With DFT (PBEsol), we obtain for the (101̄0) Ir₃Ti₄ surface (space group P6₃/m) (12.9 Å thick layer) a DOS within ~0.2 eV of E_F of 0.786 states/eV per atom.